DFT results

Q: What does ωB97M-V/SMD//B3LYP-D4 give for the first transition state in the aqueous cleavage of the Si-Si bond of SiH(OSiH3)(SiH3)-SiH3 (a cluster model of silicon's native oxide) by OH⁻ (3 further explicit waters, etchant at 1 mol/L, associative path; at this point: Si-O forms and H transfer)?
A: The Si-Si Wiberg bond order (bond to the leaving group) is 0.96, the intrinsic atomic orbital charge on the central Si is 0.68 e, the intrinsic atomic orbital charge on the leaving Si is 0.36 e and the Si-O Wiberg bond order (forming bond) is 0.13.

Task: estimate the HSE06 on r2SCAN geometries result for an O atom (of a hydroxyl; neighbours Zn at 2.03 Å (which has 4 O), In at 2.29 Å (5 O); H at 0.988 Å; 0.99 Å from the defect) at interstitial H (charge -1; as a hydroxyl; nearest metals In at 2.6 Å, Zn at 2.6 Å, In at 2.7 Å, Zn at 2.7 Å and In at 2.8 Å) in a-In–Ga–Zn–O with cation ratio In:Ga:Zn = 5:1:6 (remark: such values missed their lab check; a learned potential made the glass; the structure isn't a minimum in HSE06; it may ionize in a larger cell; metals trap two of the electrons, and in HSE06 such forms are almost never as stable as charge +1).
Answer: quadrupole coupling C_Q of ¹⁷O -5.45 MHz and field-gradient asymmetry η 0.55

Q: What does HSE06 on r2SCAN geometries give for a Ga atom (bonded to 5 O; to 4 O without the defect; 3.85 Å from the defect) at an O vacancy holding one H (charge -1; as H on metal; the missing O was bonded to 1 In, 1 Ga and 1 Zn; nearest metals Zn at 1.6 Å, In at 2.0 Å, Ga at 2.5 Å, Zn at 3.1 Å and Zn at 3.5 Å) in amorphous InGaZnO4 cooled from the melt at 270 K/ps (remark: such values missed their lab check; a learned potential made the glass; it may ionize in a larger cell; metals trap two of the electrons, and in HSE06 such forms are almost never as stable as charge +1; includes a lasting rearrangement of the glass; the sign means little, as η is near 1)?
A: The quadrupole coupling C_Q of ⁷¹Ga is -17.2 MHz.

Task: estimate the rev-vdW-DF2 result for Ti(HI)(NH)I2* → Ti(NH)I2* + HI* on N/Ti-terminated TiN(100) (remark: this method missed its lab check; the top lies below the separated reactants or products).
Answer: activation barrier from the adsorbed reactant 0.05 eV

Task: estimate the PBEsol result for P21/c monoclinic ZrO2 with cation-site Nb (3.12%) and anion-site N (1.56%) (zero stress, one Zr31NbO63N special quasirandom structure (SQS)) (remark: not checked against measurements).
Answer: mean optical permittivity 5.42

Q: What does r2SCAN give for interstitial Li in 4H-SiC (P63mc) (in the lowest form on its migration path) (remark: a rival form or path lies close; not checked against measurements)?
A: The lowest principal value of the elastic dipole (positive if it expands the crystal) (charge +1, Fermi level at the valence band top) is 3.9 eV, the middle principal value of the elastic dipole (positive if it expands the crystal) (charge +1, Fermi level at the valence band top) is 8.5 eV and the highest principal value of the elastic dipole (positive if it expands the crystal) (charge +1, Fermi level at the valence band top) is 8.5 eV.

Q: What does rev-vdW-DF2 give for the reaction NH* + O* → OH* + N* on W(110)?
A: The N-H distance in the transition state (breaking bond) is 1.38 Å, the H-O distance in the transition state (forming bond) is 1.21 Å, the magnitude of the transition state's imaginary frequency (rigid slab) is 1507 cm-1, the net Bader charge on the adsorbate in the transition state is -1.96 e and the zero-point correction to the forward barrier is -0.12 eV.

Task: estimate the HSE06 ΔSCF on r2SCAN+rVV10 geometries result for an N atom (in C10H24N3W; bonded to 2 C and W) of the adsorbed product of the step N-H* + W(NtBu)2(NMe2)2 → N-W(NtBu)2(NMe2)* + HNMe2 on β-Si3N4(0001) surface with 6.0 NH2 and 6.0 NH groups per nm² (adsorbate coverage of 0.67 per nm²) (remark: its lab check passed, but had no case like this; the product may have lower forms).
Answer: core-level N 1s binding energy (from the vacuum level of the adsorbate-free surface, calibrated to one measured line) 402.59 eV and core-level N 1s binding-energy shift (relative to the substrate's own line) 2.15 eV

Task: estimate the ωB97M-V//ωB97X-D3(BJ) result for gaseous Re(OH)3 (name: trihydroxorhenium) (remark: the singlet is spin-contaminated, so the true gap is probably about twice this).
Answer: electronic energy of the singlet relative to the triplet 0.40 eV

Q: What does r2SCAN+rVV10 give for a substrate-free Hf0.5Zr0.5O2 film with a thickness of 8 cation layers, cut parallel to the (111) plane of the polar Pca21 crystal (polar axis c, Hf and Zr in alternate planes, in-plane lattice relaxed, with areas as cut, bare) (remark: not checked against measurements)?
A: The spacing between cation layers 1 and 2 (counted from the polarization's positive face) is 2.972 Å, the spacing between cation layers 2 and 3 (counted from the polarization's positive face) is 2.982 Å, the spacing between cation layers 3 and 4 (counted from the polarization's positive face) is 2.982 Å, the spacing between cation layers 4 and 5 (counted from the polarization's positive face) is 2.983 Å, the spacing between cation layers 5 and 6 (counted from the polarization's positive face) is 2.984 Å and the spacing between cation layers 6 and 7 (counted from the polarization's positive face) is 2.980 Å.

Task: estimate the harmonic transition-state theory on rev-vdW-DF2 result for the reaction SiCl3N(CH3)2* → SiCl2N(CH3)2* + Cl* on Si-terminated C49-TiSi2(021) (axes a < c < b) (remark: this method missed its lab check on barriers).
Answer: log10 of the forward rate constant in s⁻¹ (200 °C) 4.5, log10 of the forward rate constant in s⁻¹ (300 °C) 5.7, log10 of the forward rate constant in s⁻¹ (400 °C) 6.6, log10 of the backward rate constant in s⁻¹ (300 °C, per site at unit coverages) -2.6 and log10 of the reaction probability per collision from the gas (300 °C) -6.4

Q: What does r2SCAN give for an In atom (neighbours O at 2.10, 2.13, 2.15, 2.17 and 2.44 Å; nearest metal Zn at 2.90 Å; 2.28 Å from the defect) at an O vacancy (charge +2; the missing O was bonded to 4 In; nearest metals In at 2.3 Å, In at 2.4 Å, In at 2.5 Å, In at 2.6 Å and In at 3.6 Å) in amorphous In-Ga-Zn oxide (In:Ga:Zn = 3:1:1) (remark: not checked against measurements; a learned potential made the glass; without the cell's charged background, about 0.2 eV higher per unit of positive charge; with the core hole its sign may differ)?
A: The initial-state In 1s binding-energy shift (relative to its element's mean in the defect-free film) is 0.91 eV and the initial-state In 1s binding-energy shift (relative to the same atom without the defect) is 0.79 eV.

Task: estimate the HSE06 result for interstitial-type H defect near the boundary of non-crystalline HfO2 on non-crystalline InGa3Zn2O8 (on the a-InGa3Zn2O8 side, 4.9 Å from interface 1, bonds: 1 O at charge +1, 1 Ga and 1 Zn at charge -1) (remark: one site in one model; a charge may be bound only by the small cell; its depth differs with its charge; this method missed its lab check).
Answer: effective correlation energy U (charge 0) -4.56 eV

Q: What does LC-ωPBE-D3(BJ)/SMD//B3LYP-D4 give for H3PO4-assisted hydrolysis of the Si–N bond in the silicon nitride cluster model Si(NH2)3-NHSiH3 in aqueous solution (explicit solvation by 3 further H2O, 1 mol dm⁻³ etchant, associative mechanism as an alternative to the lowest route found) (remark: this method missed its lab check; ωB97M-V's Si-N barriers are far below those from measured etch rates)?
A: The Gibbs energy barrier at 25 °C (largest rise from the reactants or any minimum reached first) is 84.8 kJ/mol.

Q: What does r2SCAN on r2SCAN+rVV10 geometries give for an O atom (in C9H17HfN2O3; bonded to 2 O) of the adsorbed product of the step O-Hf(C5H5)(NMe2)2* + O3 → O-Hf(C5H5)(NMe2)(NMeCH2-OOOH)* (earlier: HfCp(NMe2)3 binds at O-H and loses NMe2 as HNMe2) on hydroxylated monoclinic HfO2 (-111) facet with 2.3 terminal OH and 2.3 μ-OH groups per nm² (adsorbate coverage of 0.76 per nm²) (remark: the product may have lower forms; less sure, as electrons probably drifted into a level that the hole pulls down)?
A: The Bader charge of O (with the core hole, counting its charge) is 0.03 e and the adsorbate's gain of Bader electrons with the core hole (which overstates the charge transfer) is 0.26.

Task: estimate the rev-vdW-DF2//r2SCAN+rVV10 result for the reaction [C5H9O2]* + Hf(NMe2)4 → NMe2* + [C5H9O2]Hf(NMe2)3 (Hf(NMe2)4 = tetrakis(dimethylamido)hafnium) at a full inhibitor layer of pivalic acid (bound by tBuCOOH + OH* → C5H9O2* + H2O; 2.8 per nm²), less one molecule per cell, on a-SiO2 (4.1 OH/nm²) (slab cell with a surface area of 1.45 nm²) (remark: not checked against measurements; one patch of a glass that a learned potential made; the separated products may be too high; the slab has a lower form).
Answer: reaction energy (from the separated reactants to the separated products) -0.63 eV

Task: estimate the one-shot HSE06 on r2SCAN+rVV10 orbitals and geometries result for a free-standing (11-20) film of 7 cation layers cut from wurtzite (P63mc) AlN (bare) (remark: not checked against measurements).
Answer: surface energy (mean of both faces) 2.45 J/m2 and energy relative to the bulk wurtzite (P63mc) phase 584.1 meV per cation

Q: What does r2SCAN give for N_{S}-Nb_{Mo} in 2H-MoS2 (P63/mmc, #194) (2H polytype, at the measured lattice, charge 0, Cs symmetry, atom: the defect's N, with 2 Mo and 1 Nb as neighbours)?
A: The single-atom (Einstein) wavenumber (stiffest axis, with all other atoms held) is 578 cm-1, the single-atom (Einstein) wavenumber (middle axis, with all other atoms held) is 563 cm-1 and the single-atom (Einstein) wavenumber (softest axis, with all other atoms held) is 533 cm-1.

Q: What does transition-state theory on rev-vdW-DF2//r2SCAN+rVV10 give for the reaction RuO4 → RuO3* + O* at a full inhibitor layer of CF3COOH (bound by CF3COOH → C2O2F3* + ½ H2; 6.3 per nm²) on bare ruthenium(0001) (1.57 nm² supercell, gas pressure 10 Pa) (remark: not checked against measurements; from a constrained structure, not a true saddle; the inhibitors move aside, over an unknown barrier; the rate leaves out the wait in a deeper state, so may be far too fast; the top may be a constrained point on the way into the layer; with estimated vibrations)?
A: The log10 of the net rate per site in s⁻¹, ignoring competing reactions (150 °C) is -35.9, the log10 of the net rate per site in s⁻¹, ignoring competing reactions (250 °C) is -28.9 and the log10 of the net rate per site in s⁻¹, ignoring competing reactions (350 °C) is -24.2.

Task: estimate the PBEsol on r2SCAN+rVV10 geometries result for a (100) superlattice of anatase TiO2 and ZrO2 (1 and 1 cation planes in turn, stress-free, space group P21/m, the ideal anatase cell's axes) (remark: not checked against measurements).
Answer: mean Born effective charge of O along a -2.75 e, mean Born effective charge of O along b -2.88 e and mean Born effective charge of O along c -2.62 e

Q: What does r2SCAN+rVV10 give for the etch step (*Si)2(*SiH)SiF + HF(g) → (*Si)2SiF2 + *SiH2 (HF breaking the Si-Si dimer bond; doped with P; P in place of a subsurface Si, two bonds from the site) on dimerized Si(100)-(2×1) with one terminal Si-H bond per dimer atom (1.18 nm² slab model) (remark: a state is metallic, and so sensitive to the k-mesh)?
A: The zero-point correction to the activation barrier (from the adsorbed state) is -0.11 eV, the zero-point correction to the transition-state energy (relative to the separated reactants) is -0.04 eV and the zero-point correction to the adsorption energy before reaction is 0.07 eV.

Task: estimate the ωB97M-V//ωB97X-D3(BJ) result for the gas-phase reaction of Mo(CO)5 with H2O giving the oxidative-addition product MoH(OH)(CO)5 (remark: this method missed its lab check on transition metals' reaction enthalpies).
Answer: reaction enthalpy at 298 K 15.7 kJ/mol, Gibbs energy of reaction at 100 °C and 1 bar 64.1 kJ/mol, Gibbs energy of reaction at 200 °C and 1 bar 77.0 kJ/mol, Gibbs energy of reaction at 300 °C and 1 bar 89.7 kJ/mol and Gibbs energy of reaction at 400 °C and 1 bar 102.1 kJ/mol

Task: estimate the harmonic transition-state theory on RPBE//rev-vdW-DF2 result for the reaction Al(CH3)2ClI* + ScI2* → Al(CH3)ClI* + Sc(CH3)I2* on Al/Sc-terminated Al3Sc(111) (remark: close to its periodic image, so may depend on the cell's size; the barrier may be too low, as DFT didn't follow the whole path; only an estimate, as no saddle converged).
Answer: log10 of the backward rate constant in s⁻¹ (300 °C, per site at unit coverages) 0.3

Task: estimate the one-shot HSE06 on r2SCAN+rVV10 orbitals and geometries result for an isolated slab of 6 cation layers cut parallel to the (-201) plane of β-Ga2O3 (space group C2/m) (bare slab, Miller indices for a 12.2 × 3.0 × 5.8 Å cell) (remark: not checked against measurements; the k-mesh can miss a band edge).
Answer: ionisation energy (mean of both faces) 8.87 eV, electron affinity (mean of both faces) 4.77 eV and calculated band gap (counting any surface states) 4.09 eV